{"formula": "the gas-phase dissociation LaEt3⁺ → LaEt2⁺ + C2H5", "xc": "ωB97M-V//ωB97X-D3(BJ)", "remark": "not checked against measurements", "dissociation energy at 0 K [eV]": 0.74}
{"formula": "the gas-phase dissociation AlCl2(SMe)⁺ → AlCl2 + SMe⁺ (rearranged)", "xc": "ωB97M-V//ωB97X-D3(BJ)", "remark": "not checked against measurements", "dissociation energy at 0 K [eV]": 2.37}
{"formula": "gas-phase dissociation Co(CO)2(NO)(thf)⁺ → Co(CO)(NO)(thf)⁺ + CO", "case": "thf: tetrahydrofuran", "xc": "ωB97M-V//ωB97X-D3(BJ)", "remark": "not checked against measurements; far from the other functionals; spin-contaminated", "dissociation energy at 0 K [eV]": 0.86}
{"formula": "gas-phase dissociation Co(iPr-amd)2⁺ → Co(iPr-amd)⁺ + iPr-amd", "case": "iPr-amd: N,N'-diisopropylacetamidinato", "xc": "ωB97M-V//ωB97X-D3(BJ)", "remark": "not checked against measurements", "dissociation energy at 0 K [eV]": 3.48}
{"formula": "gas-phase dissociation YH(tBu)2⁺ (rearranged) → YH(tBu)⁺ + tBu", "xc": "ωB97M-V//ωB97X-D3(BJ)", "remark": "not checked against measurements", "dissociation energy at 0 K [eV]": 1.38}
{"formula": "the gas-phase dissociation ScPhCl2⁺ (rearranged) → ScPhCl + Cl⁺", "xc": "ωB97M-V//ωB97X-D3(BJ)", "remark": "not checked against measurements", "dissociation energy at 0 K [eV]": 10.15}
{"formula": "the gas-phase dissociation Y(iPr)Cl2⁻ → YCl2 + iPr⁻", "xc": "ωB97M-V//ωB97X-D3(BJ)", "remark": "not checked against measurements", "dissociation energy at 0 K [eV]": 3.89}
{"formula": "the gas-phase dissociation BMe2(hfac)⁻ → BMe(hfac)⁻ + CH3", "case": "hfac: hexafluoroacetylacetonato", "xc": "ωB97M-V//ωB97X-D3(BJ)", "remark": "not checked against measurements", "dissociation energy at 0 K [eV]": 2.17}
{"formula": "gas-phase dissociation P(NH2)(NHtBu)2⁺ → P(NH2)(NHtBu)⁺ + NHtBu", "xc": "ωB97M-V//ωB97X-D3(BJ)", "remark": "not checked against measurements", "dissociation energy at 0 K [eV]": 1.89}
{"formula": "gas-phase dissociation Cr(CO)4(NCMe)⁺ → Cr(CO)4⁺ + MeCN", "case": "NCMe: acetonitrile", "xc": "ωB97M-V//ωB97X-D3(BJ)", "remark": "not checked against measurements; far from the other functionals; the double hybrid and the other functionals disagree; a ground state's spin is unsure", "dissociation energy at 0 K [eV]": 1.35}
{"formula": "the gas-phase dissociation LaEt2(NH2)⁺ → LaEt2⁺ + NH2", "xc": "ωB97M-V//ωB97X-D3(BJ)", "remark": "not checked against measurements", "dissociation energy at 0 K [eV]": 2.18}
{"formula": "gas-phase dissociation CrO2(OH)(OtBu)⁺ → CrO2(OH) + OtBu⁺ (rearranged)", "xc": "ωB97M-V//ωB97X-D3(BJ)", "remark": "not checked against measurements; the double hybrid and the other functionals disagree; the ion is at best metastable", "dissociation energy at 0 K [eV]": -0.98}
{"formula": "the gas-phase dissociation MoF5(hmds)⁻ → MoF5⁻ + hmds", "case": "hmds: bis(trimethylsilyl)amido", "xc": "ωB97M-V//ωB97X-D3(BJ)", "remark": "not checked against measurements", "dissociation energy at 0 K [eV]": 2.68}
{"formula": "gas-phase dissociation ScEt2(OH)⁺ → ScEt(OH)⁺ + C2H5", "xc": "ωB97M-V//ωB97X-D3(BJ)", "remark": "not checked against measurements", "dissociation energy at 0 K [eV]": 1.09}
{"formula": "gas-phase dissociation IrCp(NCMe)⁻ → Ir(NCMe) + Cp⁻", "case": "NCMe: acetonitrile", "xc": "ωB97M-V//ωB97X-D3(BJ)", "remark": "not checked against measurements; the ion may have a lower form", "dissociation energy at 0 K [eV]": 3.50}
{"formula": "gas-phase dissociation MnCp(CO)(CNMe)⁺ → MnCp(CO) + CNMe⁺", "case": "CNMe: methyl isocyanide", "xc": "ωB97M-V//ωB97X-D3(BJ)", "remark": "not checked against measurements; a ground state's spin is unsure", "dissociation energy at 0 K [eV]": 6.91}
{"formula": "the gas-phase dissociation TaO(OH)(OtBu)2⁻ (in loosely held pieces) → Ta(OH)(OtBu)2 + O⁻", "xc": "ωB97M-V//ωB97X-D3(BJ)", "remark": "not checked against measurements; the ion is at best metastable", "dissociation energy at 0 K [eV]": 6.33}
{"formula": "gas-phase dissociation V(vinyl)4⁻ → V(vinyl)3 + C2H3⁻", "xc": "ωB97M-V//ωB97X-D3(BJ)", "remark": "not checked against measurements", "dissociation energy at 0 K [eV]": 3.62}
{"formula": "gas-phase dissociation Sc(NH2)(OiPr)2⁺ → Sc(OiPr)2⁺ + NH2", "xc": "ωB97M-V//ωB97X-D3(BJ)", "remark": "not checked against measurements", "dissociation energy at 0 K [eV]": 1.60}
{"formula": "gas-phase dissociation CrO2(OH)(OtBu)⁻ → CrO2(OH) + OtBu⁻", "xc": "ωB97M-V//ωB97X-D3(BJ)", "remark": "not checked against measurements; the double hybrid and the other functionals disagree", "dissociation energy at 0 K [eV]": 4.06}
{"formula": "gas-phase dissociation WCl5(thf)⁻ → WCl4(thf) + Cl⁻", "case": "thf: tetrahydrofuran", "xc": "ωB97M-V//ωB97X-D3(BJ)", "remark": "not checked against measurements; far from the other functionals", "dissociation energy at 0 K [eV]": 2.35}
{"formula": "gas-phase dissociation Mo(acac)3⁺ → Mo(acac)2 + acac⁺ (rearranged)", "case": "acac: acetylacetonato", "xc": "ωB97M-V//ωB97X-D3(BJ)", "remark": "not checked against measurements", "dissociation energy at 0 K [eV]": 6.60}
{"formula": "the gas-phase dissociation Sc(vinyl)3⁻ (rearranged) → Sc(vinyl)2⁻ (rearranged) + C2H3", "xc": "ωB97M-V//ωB97X-D3(BJ)", "remark": "not checked against measurements", "dissociation energy at 0 K [eV]": 3.35}
{"formula": "gas-phase dissociation La(OH)(OEt)2⁺ → La(OEt)2 + OH⁺", "xc": "ωB97M-V//ωB97X-D3(BJ)", "remark": "not checked against measurements", "dissociation energy at 0 K [eV]": 10.02}
{"formula": "gas-phase dissociation SiMe3(SMe)⁺ → SiMe3 + SMe⁺ (rearranged)", "xc": "ωB97M-V//ωB97X-D3(BJ)", "remark": "not checked against measurements", "dissociation energy at 0 K [eV]": 3.45}
{"formula": "gas-phase dissociation SbMe2Ph⁺ → SbMePh⁺ + CH3", "xc": "ωB97M-V//ωB97X-D3(BJ)", "remark": "not checked against measurements", "dissociation energy at 0 K [eV]": 1.86}
{"formula": "the gas-phase dissociation MnCp(CO)2(PH3)⁻ (in loosely held pieces) → Mn(CO)2(PH3)⁻ + Cp", "xc": "ωB97M-V//ωB97X-D3(BJ)", "remark": "not checked against measurements; the double hybrid and the other functionals disagree; spin-contaminated", "dissociation energy at 0 K [eV]": 3.72}
{"formula": "gas-phase dissociation CoCp(CO)(py)⁻ → CoCp(py)⁻ + CO", "case": "py: pyridine", "xc": "ωB97M-V//ωB97X-D3(BJ)", "remark": "not checked against measurements; spin-contaminated", "dissociation energy at 0 K [eV]": 0.94}
{"formula": "gas-phase dissociation Pd(OH)(Me-amd)⁻ → Pd(Me-amd) + OH⁻", "case": "Me-amd: N,N'-dimethylacetamidinato", "xc": "ωB97M-V//ωB97X-D3(BJ)", "remark": "not checked against measurements", "dissociation energy at 0 K [eV]": 2.60}
{"formula": "gas-phase dissociation SnMe3(NiPr2)⁺ → SnMe2(NiPr2)⁺ + CH3", "xc": "ωB97M-V//ωB97X-D3(BJ)", "remark": "not checked against measurements", "dissociation energy at 0 K [eV]": 1.90}
{"formula": "gas-phase dissociation AlMe2(NC4H8)⁺ → AlMe2⁺ + NC4H8", "case": "ligand: pyrrolidino", "xc": "ωB97M-V//ωB97X-D3(BJ)", "remark": "not checked against measurements", "dissociation energy at 0 K [eV]": 2.68}
{"formula": "gas-phase dissociation CoCp(CO)(NMe3)⁺ → Co(CO)(NMe3)⁺ + Cp", "xc": "ωB97M-V//ωB97X-D3(BJ)", "remark": "not checked against measurements; the double hybrid and the other functionals disagree", "dissociation energy at 0 K [eV]": 2.78}